Simulation summary

1. Cl added to a regular Si-Si bond near the nitridated SiO₂/Si(001) interface, 1.2 Å into the Si from interface 1: HSE06 (remark: one site in one model; not checked against measurements) passivation reaction energy (negative if exothermic) exchanging atoms with Cl2 molecules (Fermi level at mid-gap of Si) -0.27 eV, passivation reaction energy (negative if exothermic) from HCl, releasing 1/2 H2 (Fermi level at mid-gap of Si) 0.71 eV
2. Ge dangling bond (backed by two O and one Ge) with added Cl near the interface of GeO2 on Ge(001) (model 2), 1.2 Å into the amorphous GeO2 from interface 1: r2SCAN (remark: one site in one model; the site was built around H, so may be tight; a lower structure may be missing; not checked against measurements) passivation reaction energy (negative if exothermic) exchanging atoms with Cl2 molecules (Fermi level at mid-gap of Ge) -1.95 eV, passivation reaction energy (negative if exothermic) from HCl, releasing 1/2 H2 (Fermi level at mid-gap of Ge) -0.98 eV
3. Ge dangling bond backed by Si_2Ge, with added Cl, in the interface region of SiO₂ on a strain-relaxed Si₀.₅Ge₀.₅(001) substrate, 0.5 Å into the Si0.5Ge0.5 from interface 2: HSE06 (remark: one site in one model; the site was built around H, so may be tight; a lower structure may be missing; not checked against measurements) passivation reaction energy (negative if exothermic) exchanging atoms with Cl2 molecules (Fermi level at mid-gap of Si0.5Ge0.5) -1.62 eV, passivation reaction energy (negative if exothermic) from HCl, releasing 1/2 H2 (Fermi level at mid-gap of Si0.5Ge0.5) -0.64 eV